Simulation summary

HSE06 ΔSCF on r2SCAN geometries gives an In atom (with a share of the trapped electrons; neighbours O at 2.13, 2.17, 2.18 and 2.25 Å; nearest metal In at 3.07 Å; 1.74 Å from the defect) at an O vacancy (charge 0; the missing O was bonded to 4 In; nearest metals In at 1.7 Å, In at 2.2 Å, In at 2.4 Å, In at 2.8 Å and In at 3.3 Å) in amorphous oxide of In and Ga in the atomic ratio 3:1 (remark: not checked against measurements; a learned potential made the glass; it may ionize in a larger cell) a core-level In 3d binding-energy shift (relative to its element's mean in the defect-free film) of -0.61 eV.

HSE06 ΔSCF on r2SCAN geometries gives a metal with a share of the trapped electrons at an O vacancy holding one H (charge -1; with two electrons trapped on metals) in amorphous In-Ga-Zn oxide (In:Ga:Zn = 3:1:2) (remark: not checked against measurements; a learned potential made the glass; without the cell's charged background, about 0.2 eV higher per unit of positive charge; most sites may ionize in a larger cell; some sites aren't minima in HSE06; some sites include a lasting rearrangement of the glass; most sites are probably less stable than at charge +1) a core-level In 3d binding-energy shift (relative to its element's mean in the defect-free film, mean over the 7 sites where it's bonded to 5 O) of -0.39 eV.

r2SCAN ΔSCF gives an In atom (neighbours O at 2.10, 2.14, 2.18, 2.27, 2.32 and 2.39 Å; nearest metal In at 3.15 Å; 2.4 Å from the defect) at interstitial H (charge +1; as a hydroxyl; nearest metals In at 2.4 Å, In at 2.7 Å, In at 2.8 Å, In at 2.9 Å and In at 3.7 Å) in glassy In2O3 (remark: not checked against measurements; a learned potential made the glass; without the cell's charged background, about 0.2 eV higher per unit of positive charge) a core-level In 3d binding-energy shift (relative to its element's mean in the defect-free film) of 0.62 eV.

HSE06 ΔSCF on r2SCAN geometries gives an In atom (neighbours O at 2.05, 2.08, 2.16, 2.26 and 2.35 Å; nearest metal In at 3.18 Å; 2.38 Å from the defect) at an O vacancy (charge +2; the missing O was bonded to 2 In and 1 Ga; nearest metals In at 2.3 Å, In at 2.4 Å, Ga at 3.3 Å, In at 3.4 Å and In at 3.6 Å) in amorphous oxide of In and Ga in the atomic ratio 1:1 (remark: not checked against measurements; a learned potential made the glass; without the cell's charged background, about 0.2 eV higher per unit of positive charge) a core-level In 3d binding-energy shift (relative to its element's mean in the defect-free film) of 0.76 eV.